Calculated properties

Within HSE06, the (100) surface of Fr5AuBr4 in I4/mmm (7.8 Å film) is found to have a calculated Eg of 2.5 eV.